Calculated properties

| Compound | Symmetry | Functional | Ratio of absorption cross-section to particle volume for a small sphere suspended in water at wavelengths of 400 to 700 nm [μm²/μm³] | Ratio of absorption cross-section to particle volume for a small sphere suspended in water at wavelengths of 700 to 1350 nm [μm²/μm³] |
|---|---|---|---|---|
| LaNiPdSn2 | P4/nmm | r2SCAN | 21 | 7.7 |